First-principles data

Ru(0001)-(2×2) with 0.25 ML of O in hcp sites, surface Ru atom (bonded to H, O and 9 Ru; 1.1 Å below the adsorbate-free surface's top heavy atom; one of 2 alike) beside the adsorbed product of the step Ru(dmbd)(CO)3 → C9H9O3Ru* + H* (Ru(dmbd)(CO)3 dissociates at a C-H bond of one of the diene's methyls; dmbd = 2,3-dimethylbutadiene), coverage 0.99 per nm² by r2SCAN+rVV10 (remark: the product may have lower forms) → Ru–H bond length 1.87 Å, Ru–O bond length 2.01 Å, d_min(Ru–Ru) 2.57 Å, maximum Ru–Ru bond length 2.85 Å
bare RuAl (110) substrate, surface Ru atom (bonded to H, 6 Al and 4 Ru, and to S of the adsorbate; 0.2 Å above the adsorbate-free surface's top heavy atom) beside reacted EtSH (split into C2H5S (on Ru) and H (on Ru)), coverage 1.00 per nm² by r2SCAN+rVV10 (remark: other products may be lower) → Ru–H bond length 1.78 Å, shortest Ru–Al bond 2.61 Å, length of the longest ruthenium–aluminum bond 2.73 Å, d_min(Ru–Ru) 2.96 Å, maximum Ru–Ru bond length 3.11 Å, Ru(surface)-S(adsorbate) bond distance 2.31 Å
(111) surface of iridium with 25% of its fcc hollows occupied by oxygen in a 2×2 superstructure, Ru atom (bonded to H and 10 C) of intact adsorbed Ru(EtCp)2, coverage 0.98 per nm² by r2SCAN+rVV10 (remark: partly dissociated, with a bond stretched by over 18%) → Ru–H bond length 1.80 Å, shortest Ru–C bond 2.17 Å, length of the longest ruthenium–carbon bond 2.23 Å, vertical distance above the highest heavy atom of the adsorbate-free surface 2.8 Å